Simulation summary

crystal  space group  system  functional  remark  defect formation energy [eV]
TiIr5  Cmmm  neutral Ir vacancy (site 3 of 3), 36-atom cell, Ir-rich  r2SCAN meta-GGA  -  2.5
CdHg5Te6  P3m1  Hg_Te^0 (site 3 of 6), 36-atom simulation cell, with respect to the elemental phases  SevenNet-l3i5 (machine-learned potential)  -  0.9
LaYSeS  R3m  V_S^0, 28-atom simulation cell, with respect to the elemental phases  r2SCAN meta-GGA  -  5.1
Ta2NbCN2  Cm  V_C^0 (next to 6 Ta), 36-atom simulation cell, with respect to the elemental phases  HSE06 hybrid DFT  doubtful: it includes the strain energy of another functional's geometry  1.8
Cd3Zn4O7  R3m  V_Zn^0 (site 3 of 4), 42-atom simulation cell, with respect to the elemental phases  DFT (PBEsol)  -  5.2
CaMg5Sc4  P4/mmm  Sc_Mg^0 (site 1 of 3), 40-atom simulation cell, with respect to the elemental phases  HSE06 hybrid DFT  doubtful: it includes the strain energy of another functional's geometry  0.5
W5Mo7  P2/m  V_W^0 (site 4 of 4), supercell of 24 atoms, under molybdenum-rich conditions  PET-OMat-S (machine-learned potential)  -  3.1
Hf8CN7  P2/m  N_i^0, 32-atom simulation cell, with respect to the elemental phases  HSE06 hybrid DFT  doubtful: it includes the strain energy of another functional's geometry  2.6
Au5Ag  Amm2  H_i^0, supercell of 36 atoms, under silver-rich conditions  SevenNet-0 (machine-learned potential)  -  0.7
NbWTi2C4  R-3m  V_W^0, 32-atom simulation cell, with respect to the elemental phases  AM05  doubtful: it includes the strain energy of another functional's geometry  4.5
Sr2Zn3O5  Immm  V_O^0 (site 2 of 3), 50-atom simulation cell, with respect to the elemental phases  r2SCAN meta-GGA  -  4.5
MnFeNi14  P4/mmm  Mn_Ni^0 (site 2 of 5), 32-atom simulation cell, with respect to the elemental phases  r2SCAN meta-GGA  -  -0.9